| crystal | case | method | remark | result |
|---|---|---|---|---|
| Si-H bond of SiH<sub>3</sub>-H oxidized by aqueous H<sub>2</sub>O<sub>2</sub> in the presence of F⁻ | nonconcerted oxidation, 3 additional explicit H₂O, 1 M preformed etchant complex | r²SCAN-D4/SMD//B3LYP-D4 | this method missed its lab check; the change with temperature is unreliable | log10 of the reaction rate per bond in 1/s from the Eyring equation at 80 °C with the preassociated etchant complex at 1 M 0.3 |
| Si-H scission in SiH(CH<sub>3</sub>)<sub>2</sub>-H, a cluster model of hydrogen-rich SiC or SiCO, by HF<sub>2</sub>⁻ in water | adduct-free direct pathway, 1 M etchant, 3 added explicit waters | r²SCAN-D4/SMD//B3LYP-D4 | this method missed its lab check; the change with temperature is unreliable | base-10 logarithm of the per-bond Eyring rate in s⁻¹ at 80 °C and an etchant concentration of 1 mol L⁻¹ 0.6 |
| OH⁻ attack on a Zr(OH)F<sub>2</sub>-OZr(OH)<sub>3</sub> cluster representing ZrO<sub>2</sub> with Zr–O bond rupture in aqueous medium | with 3 extra water molecules treated explicitly, 1 mol L⁻¹ etchant, via hydrolysis | r²SCAN-D4/SMD//B3LYP-D4 | this method missed its lab check; the change with temperature is unreliable; the metal has fewer neighbors than in many solids, so may react far more easily than its film; the metal may hold too few waters; ωB97M-V's barriers on metals are below measured ones; forms with a further bridge, which can be much lower, were left out | base-10 logarithm of the per-bond Eyring rate in s⁻¹ at 80 °C and an etchant concentration of 1 mol L⁻¹ 4.6 |
| the aqueous oxidation of the Ge-Ge bond of GeH2(GeH3)-GeH3 (a cluster model of germanium) by HO2⁻ | no further explicit waters, etchant at 1 mol/L, one-step oxidation | ωB97M-V/C-PCM//B3LYP-D4 | this method missed its lab check; the change with temperature is unreliable; with so few waters the barrier may be far off; ωB97M-V's barriers for Ge and SiGe are far above those from measured etch rates | base-10 logarithm of the per-bond Eyring rate in s⁻¹ at 80 °C and an etchant concentration of 1 mol L⁻¹ 3.7 |
| Sn-O scission by HCl(aq) in Sn(CH<sub>3</sub>)<sub>2</sub>(OH)-OSn(OH)<sub>2</sub>CH<sub>3</sub> (Sn-oxo resist cluster model) | pathway with the new ligand coordinating to the metal first, 3 additional explicit waters, preformed etchant complex at 1 mol/L | PBE0-D3(BJ)/SMD//B3LYP-D4 | this method missed its lab check; the change with temperature is unreliable; the vibrations don't confirm a saddle; a lower path may exist; the metal has fewer neighbors than in many solids, so may react far more easily than its film; the metal may hold too few waters; ωB97M-V's barriers on metals are below measured ones; forms with a further bridge, which can be much lower, were left out | log10 of the reaction rate per bond in 1/s from the Eyring equation at 80 °C with the preassociated etchant complex at 1 M 9.8 |
| the aqueous cleavage of the Si-N bond of Si(CH3)(NH2)2-NHSiH3 (a cluster model of SiCN) by HO2⁻ (keeping its O-O bond) | 3 further explicit waters, etchant at 1 mol/L, associative path | r²SCAN-D4/SMD//B3LYP-D4 | this method missed its lab check; the change with temperature is unreliable; ωB97M-V's Si-N barriers are far below those from measured etch rates | base-10 logarithm of the per-bond Eyring rate in s⁻¹ at 80 °C and an etchant concentration of 1 mol L⁻¹ 2.5 |
| Si-O scission by HO<sub>2</sub>⁻(aq) (no O-O scission in the anion, SiO<sub>2</sub> modeled as the cluster Si(OSiH<sub>3</sub>)<sub>3</sub>-OH) | 1 M etchant, 3 more waters treated explicitly, associative channel | PBE0-D3(BJ)/SMD//B3LYP-D4 | this method missed its lab check | base-10 logarithm of the per-bond Eyring rate in s⁻¹ at 25 °C and an etchant concentration of 1 mol L⁻¹ -0.5 |
| aqueous cleavage of the Al-O bond of [Al(OH)3-OSi(OH)3]⁻ (a cluster model of a silicate of Al) by H2O2 (keeping its O-O bond) | microsolvated by 3 extra waters, 1 mol/L etchant, metal binds the entering ligand first | ωB97M-V/C-PCM//B3LYP-D4 | this method missed its lab check; the change with temperature is unreliable; the metal has fewer neighbors than in many solids, so may react far more easily than its film; the metal may hold too few waters; ωB97M-V's barriers on metals are below measured ones; forms with a further bridge, which can be much lower, were left out | base-10 logarithm of the per-bond Eyring rate in s⁻¹ at 80 °C and an etchant concentration of 1 mol L⁻¹ 1.7 |
| the aqueous oxidation of the Ge-Ge bond of GeH2(GeH3)-GeH3 (a cluster model of germanium) by H2O2 with HF | 3 further explicit waters, etchant at 1 mol/L, its parts already together, one-step oxidation | ωB97M-V/C-PCM//B3LYP-D4 | this method missed its lab check; the change with temperature is unreliable; B3LYP-D4 and ωB97M-V disagree, so the saddle may be misplaced; probably too high, as this functional overestimates saddles with a long O-O bond; ωB97M-V's barriers for Ge and SiGe are far above those from measured etch rates | log10 of the reaction rate per bond in 1/s from the Eyring equation at 80 °C with the preassociated etchant complex at 1 M -13.3 |
| reaction of H<sub>3</sub>O⁺(aq) with the low-k SiOCH model cluster Si(OH)<sub>3</sub>-CH<sub>3</sub> that hydrolyzes the Si–C bond | dissociative reaction path, 1 M etchant, 4 added explicit waters | r²SCAN-D4/SMD//B3LYP-D4 | this method missed its lab check; the change with temperature is unreliable; a structure keeps a stray imaginary mode; probably too high, as the hydronium must stay beside the bond | base-10 logarithm of the per-bond Eyring rate in s⁻¹ at 80 °C and an etchant concentration of 1 mol L⁻¹ -10.9; base-10 logarithm of the per-bond Eyring rate in s⁻¹ at 160 °C and an etchant concentration of 1 mol L⁻¹ -8.1 |
| the aqueous cleavage of the Hf-O bond of Hf(OSiH3)2(OH)-OSiH3 (a cluster model of a silicate of Hf) by HF with H3O⁺ | 3 further explicit waters, etchant at 1 mol/L, its parts already together, a path on which the metal first binds the new group | ωB97M-V/C-PCM//B3LYP-D4 | this method missed its lab check; the change with temperature is unreliable; the metal has fewer neighbors than in many solids, so may react far more easily than its film; the metal may hold too few waters; ωB97M-V's barriers on metals are below measured ones; forms with a further bridge, which can be much lower, were left out | log10 of the reaction rate per bond in 1/s from the Eyring equation at 80 °C with the preassociated etchant complex at 1 M 8.2 |
| the aqueous cleavage of the Si-Ge bond of Si(GeH3)(OH)2-GeH3 (a cluster model of SiGe) by HF2⁻ | 1 further explicit water, etchant at 1 mol/L, associative path | ωB97M-V/C-PCM//B3LYP-D4 | this method missed its lab check; the change with temperature is unreliable; with so few waters the barrier may be far off; ωB97M-V's barriers for Ge and SiGe are far above those from measured etch rates | base-10 logarithm of the per-bond Eyring rate in s⁻¹ at 80 °C and an etchant concentration of 1 mol L⁻¹ 5.0 |
| cleavage of the Si–N bond in the silicon nitride model cluster SiH(OH)<sub>2</sub>-NHSiH<sub>3</sub> by aqueous HF<sub>2</sub>⁻ in the presence of NH<sub>4</sub>⁺ | with 3 extra water molecules treated explicitly, 1 mol L⁻¹ preassembled etchant, via an associative pathway | r²SCAN-D4/SMD//B3LYP-D4 | this method missed its lab check; the change with temperature is unreliable; ωB97M-V's Si-N barriers are far below those from measured etch rates | log10 of the reaction rate per bond in 1/s from the Eyring equation at 80 °C with the preassociated etchant complex at 1 M 5.7 |
| Ge(OH)F<sub>2</sub>-OSiH<sub>3</sub> + H2O (aqueous Ge–O cleavage, SiGe oxide cluster model) | in neat water with 3 additional explicit waters, associative route | PBE0-D3(BJ)/SMD//B3LYP-D4 | this method missed its lab check; the change with temperature is unreliable | common logarithm of the transition-state theory (TST) rate per bond per second in pure water at 80 °C 8.0; common logarithm of the transition-state theory (TST) rate per bond per second in pure water at 160 °C 7.8 |
| aqueous Si-Br hydrolysis on post-halogen-etch Si (Si(SiH<sub>3</sub>)<sub>3</sub>-Br cluster) with H<sub>3</sub>O⁺ as the acid | 1 M etchant, 3 more waters treated explicitly, associative channel | ωB97M-V/SMD//B3LYP-D4 | this method missed its lab check; the change with temperature is unreliable; rough, as its top isn't a saddle; probably too high, as the hydronium must stay beside the bond | base-10 logarithm of the per-bond Eyring rate in s⁻¹ at 80 °C and an etchant concentration of 1 mol L⁻¹ -1.2; base-10 logarithm of the per-bond Eyring rate in s⁻¹ at 160 °C and an etchant concentration of 1 mol L⁻¹ -0.6 |
| Zr-N bond breaking by aqueous HCl etchant on surface-oxidized Zr nitride (surface cluster model ZrF<sub>3</sub>-NH<sub>2</sub>) | pathway with the new ligand coordinating to the metal first, 3 additional explicit waters, preformed etchant complex at 1 mol/L | LC-ωPBE-D3(BJ)/SMD//B3LYP-D4 | this method missed its lab check; the change with temperature is unreliable; the metal has fewer neighbors than in many solids, so may react far more easily than its film; the metal may hold too few waters; ωB97M-V's barriers on metals are below measured ones | log10 of the reaction rate per bond in 1/s from the Eyring equation at 80 °C with the preassociated etchant complex at 1 M 6.1 |
| water-induced Si–Si bond scission in the SiH(SiH<sub>3</sub>)<sub>2</sub>-SiH<sub>3</sub> cluster model of silicon in aqueous solution | in neat water with 6 additional explicit waters, associative route | LC-ωPBE-D3(BJ)/SMD//B3LYP-D4 | this method missed its lab check; the change with temperature is unreliable | common logarithm of the transition-state theory (TST) rate per bond per second in pure water at 80 °C -10.8; common logarithm of the transition-state theory (TST) rate per bond per second in pure water at 160 °C -8.1 |
| OH⁻ attack on a SiH(GeH<sub>3</sub>)(SiH<sub>3</sub>)-GeH<sub>3</sub> cluster representing SiGe with Si–Ge bond rupture in aqueous medium | 1 M etchant, 3 more waters treated explicitly, associative channel | LC-ωPBE-D3(BJ)/SMD//B3LYP-D4 | this method missed its lab check; the change with temperature is unreliable; ωB97M-V's barriers for Ge and SiGe are far above those from measured etch rates | base-10 logarithm of the per-bond Eyring rate in s⁻¹ at 80 °C and an etchant concentration of 1 mol L⁻¹ 2.4 |
| aqueous cleavage of the Si-O bond of Si(OSi(OH)3)F2-OSi(OH)3 (a cluster model of SiO2) by water (helped by H3PO4) | 1 M etchant, 3 more waters treated explicitly, associative channel | PBE0-D3(BJ)/SMD//B3LYP-D4 | this method missed its lab check; the change with temperature is unreliable | base-10 logarithm of the per-bond Eyring rate in s⁻¹ at 80 °C and an etchant concentration of 1 mol L⁻¹ 4.4; base-10 logarithm of the per-bond Eyring rate in s⁻¹ at 160 °C and an etchant concentration of 1 mol L⁻¹ 3.7 |
| the aqueous cleavage of the Si-H bond of Si(OH)-H on an edge of a ten-atom cage cut from silicon and capped with H, as on a (100) face (a cluster model of silicon) by OH⁻ with N(CH3)4⁺ | 3 further explicit waters, etchant at 1 mol/L, its parts already together, associative path | r²SCAN-D4/SMD//B3LYP-D4 | this method missed its lab check; the change with temperature is unreliable | log10 of the reaction rate per bond in 1/s from the Eyring equation at 80 °C with the preassociated etchant complex at 1 M 4.4 |
| aqueous cleavage of the In-O bond of In(OH)2(H2O)-OSn(OH)3 (a cluster model of an oxide of In, Ga, Zn or Sn, such as IGZO or ITO) by H2O2 (keeping its O-O bond) | microsolvated by 3 extra waters, 1 mol/L etchant, metal binds the entering ligand first | ωB97M-V/C-PCM//B3LYP-D4 | this method missed its lab check; the metal has fewer neighbors than in many solids, so may react far more easily than its film; the metal may hold too few waters; ωB97M-V's barriers on metals are below measured ones; forms with a further bridge, which can be much lower, were left out | base-10 logarithm of the per-bond Eyring rate in s⁻¹ at 25 °C and an etchant concentration of 1 mol L⁻¹ 4.1 |
| the aqueous oxidation of the Si-Ge bond of Si(GeH3)3-GeH3 (a cluster model of SiGe) by H2SO5 | 3 further explicit waters, etchant at 1 mol/L, its parts already together, one-step oxidation | r²SCAN-D4/SMD//B3LYP-D4 | this method missed its lab check; the change with temperature is unreliable; ωB97M-V's barriers for Ge and SiGe are far above those from measured etch rates | log10 of the reaction rate per bond in 1/s from the Eyring equation at 80 °C with the preassociated etchant complex at 1 M -1.3; log10 of the reaction rate per bond in 1/s from the Eyring equation at 130 °C with the preassociated etchant complex at 1 M -0.6 |
| oxidative attack of HO<sub>2</sub>⁻ on the Si-C bond of Si(OSiH<sub>3</sub>)(OH)<sub>2</sub>-CH<sub>3</sub> (a low-k organosilicate cluster model) in aqueous solution | microsolvated by 3 additional H2O, c(etchant) = 1 mol/L, oxidation in multiple steps | r²SCAN-D4/SMD//B3LYP-D4 | this method missed its lab check; the change with temperature is unreliable | base-10 logarithm of the per-bond Eyring rate in s⁻¹ at 80 °C and an etchant concentration of 1 mol L⁻¹ 1.2 |
| water attack on cluster-modeled GeO<sub>2</sub> (Ge(OH)<sub>3</sub>-OGe(OH)<sub>3</sub>) with Ge-O bond rupture in aqueous solution | in neat water with 6 additional explicit waters, associative route | LC-ωPBE-D3(BJ)/SMD//B3LYP-D4 | this method missed its lab check; the change with temperature is unreliable | common logarithm of the transition-state theory (TST) rate per bond per second in pure water at 80 °C 4.8; common logarithm of the transition-state theory (TST) rate per bond per second in pure water at 160 °C 4.0 |
| HF<sub>2</sub>⁻ attack on a TaO(OH)<sub>2</sub>-OTaO(OH)<sub>2</sub> cluster representing Ta<sub>2</sub>O<sub>5</sub> with Ta–O bond rupture in aqueous medium | microsolvated by 2 extra waters, 1 mol/L etchant, metal binds the entering ligand first | r²SCAN-D4/SMD//B3LYP-D4 | this method missed its lab check; the change with temperature is unreliable; the metal has fewer neighbors than in many solids, so may react far more easily than its film; the metal may hold too few waters; ωB97M-V's barriers on metals are below measured ones; forms with a further bridge, which can be much lower, were left out | base-10 logarithm of the per-bond Eyring rate in s⁻¹ at 80 °C and an etchant concentration of 1 mol L⁻¹ 2.9 |
| the aqueous cleavage of the Si-N bond of Si(SiH3)3-NHSiH3 (a cluster model of silicon-rich nitride) by water (helped by H3PO4) | 3 further explicit waters, etchant at 1 mol/L, direct path with no adduct | r²SCAN-D4/SMD//B3LYP-D4 | this method missed its lab check; the change with temperature is unreliable; ωB97M-V's Si-N barriers are far below those from measured etch rates | base-10 logarithm of the per-bond Eyring rate in s⁻¹ at 80 °C and an etchant concentration of 1 mol L⁻¹ 4.8; base-10 logarithm of the per-bond Eyring rate in s⁻¹ at 160 °C and an etchant concentration of 1 mol L⁻¹ 4.4 |
| OH⁻ attack on a Ge(OH)<sub>3</sub>-OGe(OH)<sub>3</sub> cluster representing GeO<sub>2</sub> with Ge–O bond rupture in aqueous medium | 1 M etchant, 4 more waters treated explicitly, associative channel | r²SCAN-D4/SMD//B3LYP-D4 | this method missed its lab check; the change with temperature is unreliable | base-10 logarithm of the per-bond Eyring rate in s⁻¹ at 80 °C and an etchant concentration of 1 mol L⁻¹ 8.1 |
| wet-etch step in which H<sub>3</sub>PO<sub>4</sub> and H<sub>3</sub>O⁺ in water jointly break the Si-O bond of the SiO<sub>2</sub> cluster model SiF<sub>3</sub>-OSiH<sub>3</sub> | with 3 extra water molecules treated explicitly, 1 mol L⁻¹ preassembled etchant, via an associative pathway | ωB97M-V/C-PCM//B3LYP-D4 | this method missed its lab check; the change with temperature is unreliable; rough, as its top isn't a saddle | log10 of the reaction rate per bond in 1/s from the Eyring equation at 80 °C with the preassociated etchant complex at 1 M -0.1; log10 of the reaction rate per bond in 1/s from the Eyring equation at 160 °C with the preassociated etchant complex at 1 M 0.5 |
| water attack on cluster-modeled MoO<sub>3</sub> (MoO<sub>2</sub>(OH)-OMoO<sub>2</sub>OH) with Mo-O bond rupture in aqueous solution | hydrolysis in pure H₂O, 4 explicit waters in addition to the reactants | PBE0-D3(BJ)/SMD//B3LYP-D4 | this method missed its lab check; the change with temperature is unreliable; the metal has fewer neighbors than in many solids, so may react far more easily than its film; the metal may hold too few waters; ωB97M-V's barriers on metals are below measured ones; forms with a further bridge, which can be much lower, were left out | common logarithm of the transition-state theory (TST) rate per bond per second in pure water at 80 °C 8.8; common logarithm of the transition-state theory (TST) rate per bond per second in pure water at 160 °C 7.5 |
| aqueous etch step in which the Si-O bond of the Ti-silicate cluster SiF<sub>3</sub>-OTi(OH)<sub>3</sub> is acid-hydrolyzed with H<sub>3</sub>O⁺ | 1 M etchant, 3 more waters treated explicitly, associative channel | PBE0-D3(BJ)/SMD//B3LYP-D4 | this method missed its lab check; the change with temperature is unreliable; the metal has fewer neighbors than in many solids, so may react far more easily than its film; the metal may hold too few waters; forms with a further bridge, which can be much lower, were left out | base-10 logarithm of the per-bond Eyring rate in s⁻¹ at 80 °C and an etchant concentration of 1 mol L⁻¹ 3.7; base-10 logarithm of the per-bond Eyring rate in s⁻¹ at 160 °C and an etchant concentration of 1 mol L⁻¹ 3.6 |
| aqueous Si-F hydrolysis on post-halogen-etch Si (Si(SiH<sub>3</sub>)<sub>3</sub>-F cluster) with H<sub>3</sub>O⁺ as the acid | 1 M etchant, 4 more waters treated explicitly, associative channel | r²SCAN-D4/SMD//B3LYP-D4 | this method missed its lab check; the change with temperature is unreliable; rough, as its top isn't a saddle; probably too high, as the hydronium must stay beside the bond | base-10 logarithm of the per-bond Eyring rate in s⁻¹ at 80 °C and an etchant concentration of 1 mol L⁻¹ 0.2; base-10 logarithm of the per-bond Eyring rate in s⁻¹ at 160 °C and an etchant concentration of 1 mol L⁻¹ 1.1 |
| HF<sub>2</sub>⁻ attack on a Zr(OH)F<sub>2</sub>-OZr(OH)<sub>3</sub> cluster representing ZrO<sub>2</sub> with Zr–O bond rupture in aqueous medium | microsolvated by 3 extra waters, 1 mol/L etchant, metal binds the entering ligand first | PBE0-D3(BJ)/SMD//B3LYP-D4 | this method missed its lab check; the change with temperature is unreliable; the metal has fewer neighbors than in many solids, so may react far more easily than its film; the metal may hold too few waters; ωB97M-V's barriers on metals are below measured ones; forms with a further bridge, which can be much lower, were left out | base-10 logarithm of the per-bond Eyring rate in s⁻¹ at 80 °C and an etchant concentration of 1 mol L⁻¹ 6.0 |